monoclinic Ga2O3, In replacing Ga next to Li replacing Ga, charge -2, on the Ga site with 6 O at 1.94 to 2.07 Å, atom: Li with 6 O at 1.97 to 2.29 Å, part of the defect by r2SCAN => Li Bader charge q (ground state) 0.87 e
(001) SnF4 surface, reaction Sn* + 4 F* + 3 HNMe2(g) → Sn vacancy + SnF(NMe2)3(g) + 3 HF(g) at a top Sn atom (originally bonded to 6 F), 1.65 nm² slab cell by rev-vdW-DF2//r2SCAN+rVV10 (remark: r2SCAN+rVV10 missed its lab check on which materials etch) => net reaction energy per atom removed 4.65 eV
HfO2 in No. 29, Mg replacing Hf next to N replacing O, charge +2, spin 1/2, on the O site with 3 Hf at a mean 2.10 Å, about C1 symmetry, nucleus: O with 4 Hf at 2.10 to 2.34 Å, 3.63 Å from the atom with the most spin by r2SCAN on HSE06 geometries (remark: the electron may be partly the host's own) => e²qQ/h for ¹⁷O 1.00 MHz, spin-up minus spin-down electron count in the atom's Voronoi cell 0.009 electrons
α-Al2O3 in No. 167, Ca replacing Al next to N replacing O, charge -1, spin 1/2, about C1 symmetry, nucleus: Al with 5 O at 1.88 to 1.97 Å and 1 N at 1.96 Å, 1.96 Å from the atom with the most spin by HSE06 (remark: the isotropic part lacks core polarization) => aluminum-27 A-tensor principal value closest to zero -18.9 MHz, principal ²⁷Al hyperfine coupling of second-largest magnitude -22.1 MHz, largest-magnitude principal component of A(²⁷Al) -22.2 MHz
gadolinium-doped Hf0.5Zr0.5O2, antipolar orthorhombic phase (Pbca), 6.25% of cation sites doped, 1.56% of oxygen sites vacant as compensation, +2% biaxial strain relative to the polar phase's (001) plane, lowest-energy orientation for this phase, one Hf15Zr15Gd2O63 SQS cell by r2SCAN+rVV10 => ECN(Gd) 6.4, d_mean(Gd), bond length 2.304 Å, ECN(Hf) 6.8, d_mean(Hf), bond length 2.146 Å, ECN(Zr) 6.6, d_mean(Zr), bond length 2.158 Å
ordered Hf0.5Zr0.5O2 in No. 7, oxygen divacancy, O site with Hf×2, Zr×1 at ⟨d⟩ = 2.11 Å plus O site with Hf×2, Zr×2 at ⟨d⟩ = 2.19 Å, spin moment 0 μB at q = +2, 1 μB at q = +1 by HISS (remark: a lower electronic state was found; such values missed their lab check) => vertical transition energy for radiative electron capture, initial charge state +2 0.72 eV, E_abs for electron photoemission to the conduction band from q = +1 (vertical) 3.30 eV
In-Ga-Zn oxide (amorphous, 3:2:1 metal atomic ratio), O atom (neighbours Ga at 1.81 Å (which has 4 O), In at 2.14 Å (6 O), In at 2.21 Å (5 O); 3.12 Å from the defect) at an O vacancy (charge 0; the missing O was bonded to 1 In, 1 Ga and 2 Zn; nearest metals Ga at 1.7 Å, Zn at 2.0 Å, In at 2.4 Å, Zn at 2.5 Å and Ga at 3.2 Å), broadening width 1 eV, energies corrected to reproduce the experimental peak in ZnO by r2SCAN with half a core hole (remark: not checked against measurements; a learned potential made the glass) => O K-edge absorption cross section at the 1st of 3 peaks 1.08 Mb, O K-edge absorption cross section at the 2nd of 3 peaks 0.91 Mb, peak absorption cross section σ_peak at the oxygen K edge (3rd peak out of 3) 0.53 Mb
bixbyite In2O3, Si replacing In next to Zn replacing In, charge +1, spin 1/2, on the In site with 6 O at a mean 2.19 Å and the In site with 6 O at a mean 2.19 Å, about C1 symmetry, nucleus: In with 6 O at 2.12 to 2.33 Å, 2.12 Å from the atom with the most spin by HSE06 (remark: a lower, rearranged state exists; the isotropic part lacks core polarization) => ¹¹⁵In isotropic hyperfine constant -142 MHz, ¹¹⁵In dipolar hyperfine coupling T (A∥ = A_iso + 2T) -4.60 MHz
three-coordinated Si defect (2 × Si, 1 × O neighbors) near the interface of Si(001) with Al2O3, 0.6 Å into the Si from interface 1, the upper (001) face of Si against Al2O3, total charge 0, reaction: among the atoms of Si-H + HCl, a step that breaks Si-H and O-H and forms Si-Cl, Al-O and H-H by HISS + transition-state theory with a kT/h prefactor (remark: one path at one site in one model; a more direct path may be much lower; not checked against measurements) => log10(k_f/s⁻¹) with zero-point energy correction at 125 °C -3.3, log10(k_f/s⁻¹) with zero-point energy correction at 400 °C 3.5
Ta at the coincidence interface of Rh(111) with bcc Ta(110), area per solute 0.75 nm², surface cell ratio 6:5, relative rotation 19.5°, residual Ta strain -0.4% / -2.4% by RPBE (remark: not checked against measurements; an idealized interface, with no sites tried inside the Ta) => solute segregation energy to the lowest-energy site from a substitutional site in bulk Rh (negative if bound) 0.05 eV
wurtzite AlN in No. 186, Ca replacing Al next to Ti replacing Al, charge +1, spin 1/2, about C1 symmetry, nucleus: Al with 4 N at 1.86 to 1.94 Å, 1.94 Å from the atom with the most spin by PBEsol on HSE06 geometries => ²⁷Al quadrupolar coupling constant 8.10 MHz, spin-up minus spin-down electron count in the atom's Voronoi cell 0.002 electrons
adsorbed F atom on suspended monolayer WSe2 (2H phase) under 2% biaxial compression by HSE06 (remark: such sites, shapes and spins missed their lab check) => z(F) − z(outer atomic plane), charge state q = 0 1.78 Å, atomic charge of F by Bader partitioning, total charge 0 -0.60 e, μ_spin, net, at charge -1 0.0 μB, separation between the F atom and its closest neighbour, Se, for q = -1 2.54 Å, z(F) − z(outer atomic plane), charge state q = -1 1.75 Å, atomic charge of F by Bader partitioning, total charge -1 -0.80 e